Hf-doped zinc-blende GaN (12.5% of cation sites) with 4.17% compensating cation vacancies, stress-free, Ga₄₀Hf₆N₄₈ SQS supercell, one configuration by DFT-PBEsol (remark: not checked against measurements) → energy difference from the wurtzite phase, E − E_wurtzite 41.7 meV per formula unit
cubic InP [F4̄3m], magnesium-for-indium substitution, -1 charge state, excluding phonon scattering by free carriers by HSE06 (partly with r2SCAN force constants) + T-matrix and Boltzmann transport (remark: the same calculation in r2SCAN missed its lab check on dopants that give free carriers; the defect's scattering is probably a little low; the change in the bonds probably reaches beyond the atoms calculated) → 300 K lattice thermal conductivity at a defect density of 1E17 cm-3 71.6 W m⁻¹ K⁻¹, κ_ph (T = 300 K, n_def = 1 × 10¹⁸ cm⁻³) 70.4 W m⁻¹ K⁻¹, κ_ph (T = 300 K, n_def = 1 × 10¹⁹ cm⁻³) 61.7 W m⁻¹ K⁻¹, lattice thermal conductivity (LTC) with 1 × 10^20 defects/cm^3 at T = 300 K 34.9 W m⁻¹ K⁻¹, lattice thermal conductivity at 300 K for a defect concentration of 1 × 10²¹ cm⁻³ 13.9 W m⁻¹ K⁻¹
rutile-type TiO₂ with 2 substitutional Al on the Ti sublattice and 1 vacancy on the O sublattice per 16-formula-unit cell, lowest arrangement found, (101) film at 0% biaxial strain, space group Fmm2, the ideal rutile cell's axes, single domain at 0 K and fixed strain by DFT (LDA) (remark: the same calculation in r2SCAN+rVV10 missed its lab check; functionals give different space groups; for one orientation of the dopants; the cell is polar, so this may be a frozen ferroelectric's response; undoped rutile TiO2 comes out much too soft) → avg. static dielectric constant κ 198, static dielectric constant perpendicular to the film 329, static κ along the a axis 81.1, static relative permittivity along the b axis 81.3, static dielectric constant along c 432
B–O bond cleavage in BF₂-OSi(OH)₃ (a borosilicate glass cluster model) by HF₂⁻ in aqueous solution, microsolvated by 3 extra waters, 1 mol/L etchant, associative route by ωB97M-V/C-PCM//B3LYP-D4 (remark: this method missed its lab check) → ΔG(INT) vs. separated reactants (adduct, 25 °C) -66.4 kJ/mol, Gibbs energy ΔG of the post-reactive complex relative to the reactants at infinite separation (25 °C) -82.0 kJ/mol
Zr-doped rutile TiO₂ (1 Zr replacing Ti in 8 formula units), monoclinic Cm structure, (110) film constrained to the MoO₂ lattice, directions refer to the ideal rutile cell, taking a ≤ b by DFT-PBEsol (remark: the same calculation in r2SCAN+rVV10 missed its lab check; for one orientation of the dopants; the cell is polar, so this may be a frozen ferroelectric's response; r2SCAN+rVV10 missed a lab check of how strain shifts anatase's soft mode; undoped rutile TiO2 comes out much too soft) → frequency of the soft mode polarized along a 160 cm^-1, soft-mode frequency (E ∥ b) 160 cm^-1, wavenumber of the soft transverse optical phonon polarised along c 133 cm^-1, soft-mode dielectric strength normalised to the sum over all polar phonons (E ∥ a) 0.61, soft-mode fraction of the ionic dielectric constant along b 0.61, relative contribution of the soft mode to the lattice dielectric constant along c 0.11
CaSi [Cmcm], randomly placed Si vacancies, 6.2 per 100 lattice sites, or 12% of the Si sites by r2SCAN on PBEsol geometries → g(E_F), electronic density of states per atom at the Fermi level 0.37 states/(eV atom)
nickel silicide (Ni₂Si) [Pnma], random distribution of interstitial oxygen, defect-to-lattice-site ratio 3.1:100, frozen ions, orientationally averaged by PBEsol + Kubo-Greenwood (remark: not checked against measurements) → electrical resistivity in the T → 0 limit 74.4 μΩ cm, specific residual resistivity of the defects ρ_0/c 24 μΩ cm per % of sites
gas-phase dissociation GaCl(OEt) → GaCl + OEt by PBE0-D3(BJ)//ωB97X-D3(BJ) (remark: not checked against measurements; a structure keeps a stray imaginary mode) → 0 K bond dissociation energy 1.38 eV
surface-bound CH₃ on the Si-terminated (112) plane of tetragonal-phase MoSi₂, 1.24 nm² of surface per periodic cell by optB88-vdW//rev-vdW-DF2 (remark: not checked against measurements; the surface itself rearranges) → average chemisorption or physisorption energy per adsorbate at 6.5 per nm², negative if bound -2.42 eV, average chemisorption or physisorption energy per adsorbate at 8.1 per nm², negative if bound -2.23 eV, average chemisorption or physisorption energy per adsorbate at 9.7 per nm², negative if bound -2.07 eV, average chemisorption or physisorption energy per adsorbate at 10.5 per nm², negative if bound -1.96 eV, average chemisorption or physisorption energy per adsorbate at 12.9 per nm², negative if bound -1.42 eV
RuAl(110) (clean surface), surface Ru atom (bonded to 6 Al and 4 Ru, and to O and C of the adsorbate; 0.1 Å above the adsorbate-free surface's top heavy atom; one of 2 alike) beside reacted Cr(CO)6 (split into C5CrO5 (on Al and Ru) and CO (on Al and Ru)), at a coverage of 1.00/nm² by r2SCAN+rVV10 (remark: other products may be lower) → shortest Ru–Al bond length 2.55 Å, longest Ru-Al bond distance 2.66 Å, shortest Ru-Ru bond distance 2.93 Å, maximum Ru–Ru bond length 3.04 Å, Ru(surface)-O(adsorbate) bond distance 2.16 Å, Ru(surface)-C(adsorbate) bond distance 2.35 Å
Σ13 (510)[001] symmetric tilt grain boundary in diamond-cubic C by DFT (r2SCAN) (remark: from thin grains and few k-points, so it can be tenths of an eV off; a lower structure may exist) → highest occupied level relative to the bulk valence band maximum -0.50 eV, lowest unoccupied level minus the bulk CBM -0.85 eV
H-doped InGaZnO₄ (R3m, 1.56% of O sites, 7.7×10²⁰ cm⁻³), crystal with Ga and Zn in separate layers, periodic array of neutral dopants, site beside 1 Ga and 3 Zn, at the undoped r2SCAN lattice, no spin-orbit coupling by DFT (r2SCAN) (remark: the same calculation in HSE06 missed its lab check) → shift of the absorption onset to higher energy on filling the rigid bands of the undoped host with as many electrons 1.005 eV, electron effective mass from the plasma frequency (undoped host, rigid bands, same n) 0.391 mₑ, unscreened plasma energy of the undoped host in the rigid-band approximation at the same electron concentration 1.64 eV
Mn at the Ru(0001)/O-terminated α-quartz SiO₂(0001) coincidence interface, 1 solute per 0.82 nm², 13:4 surface unit cell match, twist angle 13.9°, SiO₂ strain -0.9% and -0.9% by RPBE (remark: not checked against measurements; an idealized interface, with no sites tried inside the SiO2) → min E_seg vs. substitutional solute in bulk Ru (E_seg < 0: segregation favored) -0.82 eV
the aqueous cleavage of the In-P bond of InCl2(H2O)-PH2 (a cluster model of InP) by acid hydrolysis with H3O⁺, 3 further explicit waters, etchant at 1 mol/L, hydrolysis by ωB97M-V/SMD//B3LYP-D4 (remark: this method missed its lab check; the metal has fewer neighbors than in many solids, so may react far more easily than its film; the metal may hold too few waters; ωB97M-V's barriers on metals are below measured ones) → overall free-energy barrier ΔG‡ (25 °C, largest climb from the reactants or any earlier minimum) 78.7 kJ/mol, log10 k (Eyring, per bond, k in s⁻¹, 25 °C, 1 M etchant) -1.0
Cu_i in amorphous Ge₂As₃Se₅, charge state q = 0, lowest-energy site per supercell, averaged over supercells by DFT (r2SCAN) (remark: a learned potential made the glass; the guest binds to a flaw of the glass in some cells; charge or spin leaves the guest in some cells) → Bader partial charge of copper 0.39 e, total magnetic moment 1 μ_B
aqueous conversion of [Hg(C3H4N2)(H2O)5]²⁺ (distorted octahedral, singlet, ligand bound by 1 ring N, protonated at ring N) to [Hg(C3H4N2)(H2O)]²⁺ (linear, singlet, ligand bound by 1 ring N, protonated at ring N), balanced by liquid water; ligand, in any protonation state: imidazole by ωB97M-V/SMD//B3LYP-D4 with no outer waters (remark: not checked against measurements) → standard Gibbs energy difference (products − reactants) at 25 °C 10.3 kJ/mol
the gas-phase reaction W(NEt2)6 → W(NEt2)5 + NEt2 by ωB97M-V//PBE0-D3(BJ) (remark: not checked against measurements) → bond strength as the dissociation enthalpy at T = 298 K 155.9 kJ/mol, G(products) − G(reactants) at 298 K and 1 bar 79 kJ/mol, G(products) − G(reactants) at 500 K and 1 bar 28 kJ/mol, G(products) − G(reactants) at 700 K and 1 bar -21 kJ/mol
CH3CCHCCH adsorbed on Al/Co-terminated CoAl(110) by rev-vdW-DF2 (remark: this method missed its lab check) → E_form using CH₄ gas and H₂ gas as references 4.53 eV
a 5-atom Rh cluster on bare β-Mo2N(001), lowest form found, unreacted with the surface by DFT-PBEsol (remark: the same calculation in r2SCAN+rVV10 missed its lab check; rests on an intact structure that is metastable against reacting with the surface) → splitting energy into 3-atom + 2-atom adsorbed clusters 1.27 eV
4H-SiC, nitrogen at an interstitial site next to a carbon self-interstitial, 4H polytype, charge -1, on the C site with 4 Si at 1.89 Å, atom: Si with 1 N at 1.71 Å and 3 C at 1.72 to 1.83 Å, 1.7 Å from the defect by PBEsol ΔSCF on r2SCAN geometries (remark: such values missed their lab check; the frozen core may make Si's shifts 10 to 20% too large) → Si 2p core-level shift relative to the same site in the perfect crystal -1.18 eV, ΔE_B(Si 2p) relative to the perfect-crystal Si site average -1.16 eV
gaseous Zn(NHtBu), name: (tert-butylamido)zinc by ωB97M-V//ωB97X-D3(BJ) (remark: not checked against measurements; the ion is at best metastable) → adiabatic ionization energy 7.39 eV
low quartz (SiO₂), silver at an interstitial site, spin magnetic moments of 1 and 0 μB in charge states 0 and -1, respectively, metastable in charge state -1 by DD-r2SCAN (remark: one charge is never the lowest (negative U); such barriers missed their lab check, and real ones can be far lower) → classical electron-capture energy barrier from the crossing of the configuration-coordinate curves, initial charge 0 0.32 eV, Marcus barrier for conduction-band electron capture by the 0 charge state 0.28 eV
single nitrogen vacancy near the interface of fully strained Al₀.₂₅Ga₀.₇₅N on (0001)-oriented GaN, 3.5 Å into the Al0.25Ga0.75N from interface 1, the Ga face, (0001), of GaN against Al0.25Ga0.75N, at a site bonded to 1 Al + 3 Ga, Fermi level at the VBM of GaN, against N2 molecules by DFT (r2SCAN) (remark: one site in one model; not checked against measurements) → formation energy for a defect charge of +3 2.04 eV, formation energy for a defect charge of +2 2.17 eV, formation energy for a defect charge of +1 2.16 eV, formation energy for a defect charge of 0 4.73 eV, formation energy for a defect charge of -1 7.56 eV
CH2NH adsorbed on Sc/Si-terminated ScSi(010) (axes c < a < b) by optB88-vdW//rev-vdW-DF2 (remark: the same calculation in rev-vdW-DF2 missed its lab check) → adsorbate binding energy (negative = attractive) -1.80 eV, E_form (ref. CH₄(g), NH₃(g), H₂(g)) 0.54 eV
Ge:Sb (Fd-3m, 3.12 at.% substitutional, N_Sb = 1.4×10²¹ cm⁻³), neutral dopants arranged periodically, fixed undoped r2SCAN cell, without spin-orbit interaction, E_c evaluated at L by TASK on r2SCAN geometries (remark: not checked against measurements) → electron–dopant scattering potential (rms matrix element × cell volume) for states 1.11 Å⁻¹ apart and 0.03 eV from the band edge 15 eV Å³
reaction Co(Me-amd)* → Co(CH3NC(CH3)NCH2)* + H* on Co/Si-terminated CoSi2(110), Me-amd: N,N'-dimethylacetamidinate by r2SCAN+rVV10//rev-vdW-DF2 (remark: this method puts whole depositions too far uphill) → reaction energy E_rxn, non-interacting separate adsorbates -0.08 eV
the gas-phase reaction [ZnMe(OAc)]2 → 2 ZnMe(OAc) by PBE0-D3(BJ) (remark: not checked against measurements) → ΔH_diss(298 K) 86.9 kJ/mol, molar reaction entropy Δ_rS_m at 298 K and 1 bar 173 J/(mol K)
parallel bilayer of H-MoTe2 midway between AbA BcB and AbA CaC stacking, at 2 GPa vertical pressure, sites listed from the bottom up, capitals for anions by optB86b-vdW (remark: not checked against measurements; sensitive to the choice of valence shells) → generalised stacking-fault enthalpy measured from the AbA BcB registry 41.43 meV per unit cell, vertical separation between the closest atomic planes of neighboring layers 3.338 Å
zero-bias junction of FE ZrO₂(001) (Pca2_1) with Ta-terminated TaN(111) on both sides, 8 cation planes thick, rock-salt TaN strained to fit the film, abrupt single-domain model, polarization counted from cubic fluorite, at the interface that the polarization points toward by r2SCAN+rVV10 (remark: not checked against measurements; an electrode reconstructed) → d(outermost film cations–first electrode plane) 2.54 Å, buckling of the interfacial electrode plane 0.41 Å, areal Bader charge density of the nearer half of the electrode 1.63 e/nm², average net charge on the film's outermost oxygen atoms from Bader analysis -1.33 e, maximum height of the film's O atoms above its outermost cation plane 1.16 Å
dissociation of adsorbed cyclo[C(CHCH₂)CHCHCHCHCH] into cyclo[C(CHCH)CHCHCHCHCH]* and H* on Ru(101̄5) by optB88-vdW//rev-vdW-DF2 (remark: the same calculation in rev-vdW-DF2 missed its lab check) → forward barrier E_a,fwd, referenced to the adsorbed reactant 0.72 eV, transition-state energy referenced to the vapor-phase reactant -2.95 eV
GaN with SiO₂ films on its polar faces, N atom (bonded to 1 H at 1.02 Å and 3 Ga at 1.93 Å; 0.9 Å into the GaN from the interface at the N face (000-1) of GaN) in a stack by hybrid DFT (HSE06) (remark: one small model of the interface) → N IAO charge (ground state) -0.83 e
the aqueous cleavage of the Si-Br bond of SiH(SiH3)2-Br (a cluster model of silicon after a halogen's etch) by water, 3 further explicit waters, in pure water, associative path by ωB97M-V/SMD//B3LYP-D4 (remark: this method missed its lab check; no saddle was found, so a constrained structure stands in for it) → electronic energy of TS1 (Si–O bond formation) relative to the isolated reactants -18.9 kJ/mol